Simulation summary

Compound & Space group & System & Method & Result \\
\hline
NbPd$_2$ & Immm, #71 & biaxial ε$_∥$ = -3%, (100) plane & LDA & average DOS within approximately ±0.2 eV of the Fermi level 0.618 states/eV per atom; average v$_F$ 4.834 10⁵ m/s \\
CaPt$_2$SiGe & I4mm, #107 & - & r2SCAN & average DOS within approximately ±0.2 eV of the Fermi level 0.470 states/eV per atom; free-carrier plasma energy averaged over all directions 5.428 eV; Drude ħω_p (ab-plane component) 5.620 eV; bare c-axis plasma frequency ω$_p$,c 5.022 eV; product of resistivity and electron mean free path, averaged over directions 11.52 10⁻¹⁶ Ω m²; in-plane ρ$_0$ × λ (⊥ c) 10.28 10⁻¹⁶ Ω m² \\
TiTaNbIr & F-43m, #216 & - & r2SCAN+SOC & average DOS within approximately ±0.2 eV of the Fermi level 0.737 states/eV per atom; average v$_F$ 3.591 10⁵ m/s \\
ordered Sn$_{0.5}$Si$_{0.5}$C$_3$ & P3m1, #156 & - & AM05 & average DOS within approximately ±0.2 eV of the Fermi level 0.177 states/eV per atom \\
Ti2AgCu & P4mm & - & LAK & average DOS within approximately ±0.2 eV of the Fermi level 0.588 states/eV per atom; average v$_F$ 3.635 10⁵ m/s \\
Ga2Al2N3As & P3m1 & at 20 GPa & WC & average DOS within approximately ±0.2 eV of the Fermi level 0.176 states/eV per atom \\
MoCu2 & R-3m & - & r2SCAN+SOC & average DOS within approximately ±0.2 eV of the Fermi level 0.614 states/eV per atom; average v$_F$ 6.107 10⁵ m/s \\
LaCaSi$_4$ & P6/mmm, #191 & - & PBEsol & average DOS within approximately ±0.2 eV of the Fermi level 0.487 states/eV per atom; free-carrier plasma energy averaged over all directions 4.796 eV; Drude ħω_p (ab-plane component) 5.421 eV; bare c-axis plasma frequency ω$_p$,c 3.196 eV; product of resistivity and electron mean free path, averaged over directions 14.07 10⁻¹⁶ Ω m²; in-plane ρ$_0$ × λ (⊥ c) 11.36 10⁻¹⁶ Ω m² \\